Calculated properties

DFT-LDA predicts that In4GaAlP2As4 in P1 has an orientationally averaged effective hole mass (harmonic average) of 0.102 m₀ and a mixing energy relative to Ga5AlP2As4 and In5AlP2As4 in the R3 structure of 6.952 meV/atom. GGA-PBEsol gives Al2GaInSb4 in No. 115 an orientationally averaged effective hole mass (harmonic average) of 0.086 m₀, a G_VRH of 27.03 GPa, a Young's modulus E in the Hill approximation of 68.81 GPa, a stiffness matrix element C11 of 92.01 GPa and a stiffness matrix element C12 of 21.83 GPa. GGA-PBEsol gives AlIrHfMg in No. 216 an orientationally averaged effective hole mass (harmonic average) of 0.624 m₀, a G_VRH of 68.60 GPa, a Young's modulus E in the Hill approximation of 179.7 GPa, a stiffness matrix element C11 of 200.2 GPa and a stiffness matrix element C12 of 135.8 GPa. r²SCAN gives B4P2AsSb in No. 115 an orientationally averaged effective hole mass (harmonic average) of 0.239 m₀. GGA-PBEsol predicts that BiTaO5 in No. 85 has an orientationally averaged effective hole mass (harmonic average) of 1.821 m₀. TM gives NbTl2RbSe4 in No. 121 an orientationally averaged effective hole mass (harmonic average) of 0.531 m₀. mTASK gives Na2MgZrSe4 in P2/m an orientationally averaged effective hole mass (harmonic average) of 0.574 m₀. r2SCAN+SOC gives B3PAsSb in No. 156 an orientationally averaged effective hole mass (harmonic average) of 0.247 m₀.